Computed values

compound; space group; case; method; remark; result
BeCdZn2S4; R3m; -3% biaxial strain in the (0001) plane; PBEsol; -; "ΔE vs. the undeformed cell 15.38 meV per atom; mean in-plane normal stress in the tension-positive convention -4.432 GPa"
O6RuSr2Zn; C2/m; -; HSE06; -; enthalpy of formation -1.83 eV/atom
HfSSe3Sn; P3m1; external pressure of 1.5 GPa; HSE06; -; calculated energy gap 1.18 eV
HfO6Zr2; P-31m; -; AM05+U; -; "average high-frequency dielectric constant 5.139; n_∞ (orientational average) 2.267; n_e − n_o -0.195"
Sc2SeSn; R-3m; -; PET-OMat-S (machine-learned potential); -; "G_H 18.44 GPa; aggregate Young's modulus Y (VRH) 50.74 GPa; c11 85.99 GPa; c12 45.72 GPa; c13 67.61 GPa; c33 98.32 GPa"
Ag5FH4; R-3m; -; PBEsol; -; "c11 118.0 GPa; c12 104.2 GPa; c13 90.45 GPa; c33 168.0 GPa; c44 12.94 GPa"
K2GeH6; Fm-3m; -; mBEEF; -; hole effective mass (harmonic mean over directions) 1.139 m_0
PtTaTl; F-43m; -; DD-r2SCANH; -; calculated energy gap 1.30 eV
CdI2-type SiS2; P-3m1; +0.5% uniaxial strain along [11-20]; r2SCAN+D3(BJ); -; avg. transverse strain ε_T -0.085 %
Na4GaCl5; C2/m; -; PBEsol; -; enthalpy of formation -1.60 eV/atom
Mg2AgGaTe4; I-42m; +3% uniaxial strain along [001]; HISS; -; calculated energy gap 2.56 eV
HfS2; R-3m; -; HSE06+D3; -; atomic volume 23.2 Å^3/atom
NbTa2W5; P-4m2; -; SevenNet-l3i5 (machine-learned potential); -; atomic volume 16.8 Å^3/atom
AsCo2S2Sb; P21; -; LDA; -; atomic volume 14.7 Å^3/atom
As2BaPt; P2/m; -; r2SCAN; doubtful; "electron-phonon coupling constant λ 0.164; electron MFP at 300 K 18.50 nm"
InMnSn; I4mm; -; HSE06; doubtful: the cell is unstable against strain in DFT; "c11 81.14 GPa; c12 29.00 GPa; c13 39.89 GPa; c33 58.73 GPa; c44 -105.0 GPa"